DFT results

With PET-OMAD-S (machine-learned potential), we obtain for Sr4BrCl7 in P-43m a formation energy of -2.5 eV per atom.
Calculations on Cu1 Ru2 W1 in No. 123 with mBEEF yield a formation energy of 0.2 eV per atom.